First-principles data

[DFT (PBEsol)] gadolinium pyrosilicate (Gd2Si2O7) [C2/m, no. 12], 5 GPa: maximum first-shell bond length around oxygen = 1.641 Å, volume strain εV = -3.654 %
[r2SCAN meta-GGA] fergusonite lanthanum niobate, biaxial ε∥ = +1%, (010) plane: maximum first-shell bond length around oxygen = 1.906 Å, out-of-plane strain normal to (010) = -0.794 %
[r²SCAN+D3(BJ)] beta-vanadium(V) oxide, biaxial ε∥ = -1.2%, (001) plane: maximum first-shell bond length around oxygen = 1.860 Å, out-of-plane strain normal to (001) = 1.574 %
[r2SCAN meta-GGA] indium(III) oxide (In2O3) [Pbcn, no. 60], -0.75% [010] uniaxial strain: maximum first-shell bond length around oxygen = 2.306 Å, average Poisson strain = 0.243 %
[HSE06 hybrid DFT] WMoSc2Mg2O8 [C2/m, no. 12], -1.5% [010] uniaxial strain (remark: not the ground state): maximum first-shell bond length around oxygen = 2.136 Å, average Poisson strain = 0.495 %
[r2SCAN meta-GGA] gallium(III) oxide (Ga2O3) [Pbcn, no. 60]: maximum first-shell bond length around oxygen = 2.130 Å
[r2SCAN meta-GGA] Ga2AlAg3O6 [C2/m, no. 12], +2% [001] uniaxial strain: maximum first-shell bond length around oxygen = 2.122 Å, average Poisson strain = -0.777 %
[HSE06 hybrid DFT] monoclinic indium niobate, 8 GPa: maximum first-shell bond length around oxygen = 2.126 Å, volume strain εV = -3.919 %
[r2SCAN meta-GGA] yttrium niobate (YNbO4) [P2/c, no. 13], 7.5 GPa: maximum first-shell bond length around oxygen = 1.943 Å, volume strain εV = -4.238 %
[r2SCAN meta-GGA] silica (SiO2) [C2, no. 5], -0.75% [100] uniaxial strain: maximum first-shell bond length around oxygen = 1.635 Å, average Poisson strain = 0.255 %
[r2SCAN meta-GGA] CaWO4 [P2/c], +1.6% biaxial strain in the (100) plane: maximum first-shell bond length around oxygen = 2.380 Å, out-of-plane strain normal to (100) = -1.189 %
[r2SCAN meta-GGA] Zr4YO9 [P1, no. 1], 2.5 GPa: maximum first-shell bond length around oxygen = 2.711 Å, volume strain εV = -1.233 %
[r2SCAN meta-GGA] calcium metaniobate (CaNb2O6) [C2/m, no. 12], biaxial ε∥ = -1%, (001) plane: maximum first-shell bond length around oxygen = 2.231 Å, out-of-plane strain normal to (001) = 1.015 %
[r2SCAN meta-GGA] post-perovskite MgGeO3 [Cmcm], +1.5% uniaxial strain along [010]: maximum first-shell bond length around oxygen = 2.039 Å, average Poisson strain = -0.212 %
[r2SCAN meta-GGA] NaKCs2OI2 [Immm, no. 71]: maximum first-shell bond length around oxygen = 2.422 Å
[DFT (PBEsol)] tantala (Ta2O5) [Cmmm, no. 65]: maximum first-shell bond length around oxygen = 2.195 Å